Simulation summary

| Formula | Symmetry | Case | Theory | Remark | Surface energy [J/m2] |
|---|---|---|---|---|---|
| Ga2In3PAs4 (010) | Cm, No. 8 | 4.2 Å film | hybrid DFT (HSE06) | - | 0.47 |
| MoWNbTa (110) | P4mm, No. 99 | 9.0 Å film | DFT (LDA) | doubtful: it includes the strain energy of another functional's geometry | 3.08 |
| W3Mo3Al2 | R32 | (10-10) surface, 10.1 Å film | DFT (PBEsol) | - | 3.25 |
| rubidium triiodide (001) | Pnma, No. 62 | 14.7 Å film | DFT (LDA) | doubtful: it includes the strain energy of another functional's geometry | 0.14 |
| CuPSe (001) | Pnma, No. 62 | 5.4 Å film | hybrid DFT (HSE06) | doubtful: it includes the strain energy of another functional's geometry | 0.95 |
| AuZr8 (100) | I4/mmm, No. 139 | 9.6 Å film | BEEF-vdW | doubtful: it includes the strain energy of another functional's geometry | 1.86 |
| Cu4AuY5 (110) | P4/mmm, No. 123 | 9.8 Å film | hybrid DFT (HSE06) | doubtful: it includes the strain energy of another functional's geometry | 1.10 |
| CrTa3 (110) | P4/mmm, No. 123 | 6.7 Å film | PET-OMat-S (machine-learned potential) | - | 2.41 |
| Pt2GeSi2 | P21/m | (010) surface, 3.6 Å film | hybrid DFT (HSE06) | doubtful: it includes the strain energy of another functional's geometry | 1.05 |
| alpha-tungsten diphosphide (010) | - | 7.9 Å film | DFT (r2SCAN) | - | 1.90 |
| Zn2Hg2STe3 (010) | Cm, No. 8 | 4.3 Å film | hybrid DFT (HSE06) | - | 0.11 |
| IrAg2CuAl4 | P3m1 | (11-20) surface, 8.4 Å film | DFT (PBEsol) | doubtful: the cells may differ in a second way, such as a distortion that only some of them made, so their differences needn't come from the stated change | 1.42 |